DFT results

| formula | space group | case | functional | remark | result |
|---|---|---|---|---|---|
| alpha-Al2O3 | R-3c | Tc on Al's site, charge +3, spin 1/2, about C1 symmetry, nucleus: O with 1 Tc at 1.84 Å and 3 Al at 1.93 to 2.16 Å, 1.84 Å from the atom with the most spin | r²SCAN on HSE06 geometries | in a test radical the isotropic part was over 25% off the all-electron value | Fermi contact hyperfine coupling a_iso of ¹⁷O -8.54 MHz; axial component of the ¹⁷O hyperfine tensor, (A∥ − A_iso)/2 -15.0 MHz |
| HfO₂ | Pca2₁, #29 | fluorine-on-oxygen substitution next to a titanium-on-hafnium substitution, charge 0, spin 1/2, on the O site with 3 Hf at a mean 2.10 Å, about C1 symmetry, nucleus: O with 2 Hf at 2.01 to 2.09 Å and 1 Ti at 2.12 Å, 2.12 Å from the atom with the most spin | r²SCAN on HSE06 geometries | the electron may be partly the host's own; in a test radical the isotropic part was over 25% off the all-electron value | Fermi contact hyperfine coupling a_iso of ¹⁷O 0.00 MHz; axial component of the ¹⁷O hyperfine tensor, (A∥ − A_iso)/2 -1.92 MHz |
| HfZrO₄ | Pc, #7 | silicon-on-hafnium substitution next to an oxygen vacancy, polar orthorhombic phase, Hf and Zr in alternate (001) planes, charge -1, spin 1/2, on the O site with 2 Hf and 1 Zr at a mean 2.11 Å, about C1 symmetry, nucleus: O with 1 Si at 1.72 Å and 2 Zr at 2.09 to 2.22 Å, 1.72 Å from the atom with the most spin | PBEsol on HSE06 geometries | - | Fermi contact hyperfine coupling a_iso of ¹⁷O -3.35 MHz; axial component of the ¹⁷O hyperfine tensor, (A∥ − A_iso)/2 -3.82 MHz; ¹⁷O CQ -3.18 MHz; site spin magnetisation (Voronoi-cell integration) 0.042 electrons |
| MgO | Fm3̄m, #225 | boron-on-magnesium substitution next to a scandium-on-magnesium substitution, charge +1, spin 1/2, about Cs symmetry, nucleus: O with 4 Mg at 1.98 to 2.12 Å and 1 Sc at 2.04 Å, 2.76 Å from the atom with the most spin, mean of 2 alike | HSE06 | - | Fermi contact hyperfine coupling a_iso of ¹⁷O -43.2 MHz; axial component of the ¹⁷O hyperfine tensor, (A∥ − A_iso)/2 -4.89 MHz; ¹⁷O CQ 1.54 MHz; electric field gradient asymmetry parameter 0.63; site spin magnetisation (Voronoi-cell integration) 0.045 electrons; local s-channel spin population (PAW-sphere projection) 0.005 electrons |
| rutile SnO2 | P42/mnm | Cr on Sn's site, charge +1, spin 1/2, about D2h symmetry, nucleus: O with 3 Sn at 2.04 to 2.09 Å, 3.79 Å from the atom with the most spin, mean of 4 alike | r²SCAN on HSE06 geometries | the ground state is unsure; in a test radical the isotropic part was over 25% off the all-electron value | Fermi contact hyperfine coupling a_iso of ¹⁷O -4.21 MHz; axial component of the ¹⁷O hyperfine tensor, (A∥ − A_iso)/2 -0.96 MHz |
| tetragonal SrTiO₃ | I4/mcm, #140 | rhodium-on-titanium substitution, charge +1, spin 1, about C1 symmetry, nucleus: O with 1 Rh at 1.86 Å, 1 Ti at 2.16 Å and 2 Sr at 2.69 Å, 1.86 Å from the atom with the most spin | PBEsol on HSE06 geometries | some of the distortion may be the host's own | Fermi contact hyperfine coupling a_iso of ¹⁷O -4.83 MHz; axial component of the ¹⁷O hyperfine tensor, (A∥ − A_iso)/2 12.6 MHz; ¹⁷O CQ -3.28 MHz; site spin magnetisation (Voronoi-cell integration) 0.331 electrons |
| cubic Y₂O₃ | Ia3̄, #206 | zinc-on-yttrium substitution, charge -2, spin 1/2, on the Y site with 6 O at a mean 2.28 Å, about C1 symmetry, nucleus: O with 1 Zn at 2.00 Å and 3 Y at 2.24 to 2.29 Å, 2.0 Å from the atom with the most spin | PBEsol on HSE06 geometries | this charge is never the stable one | Fermi contact hyperfine coupling a_iso of ¹⁷O -41.1 MHz; axial component of the ¹⁷O hyperfine tensor, (A∥ − A_iso)/2 -6.79 MHz; ¹⁷O CQ -2.69 MHz; site spin magnetisation (Voronoi-cell integration) 0.052 electrons |
| ZrSiO4 | I41/amd | F on O's site next to interstitial H, charge -1, spin 1/2, about C1 symmetry, nucleus: O with 1 Si at 1.61 Å and 2 Zr at 2.19 Å, 2.19 Å from the atom with the most spin, the higher in isotropic coupling's size of 2 such | HSE06 | - | Fermi contact hyperfine coupling a_iso of ¹⁷O 4.88 MHz; axial component of the ¹⁷O hyperfine tensor, (A∥ − A_iso)/2 -1.52 MHz; site spin magnetisation (Voronoi-cell integration) 0.033 electrons; local s-channel spin population (PAW-sphere projection) -0.001 electrons; net p-electron spin within the atom's projector augmented-wave sphere 0.001 electrons |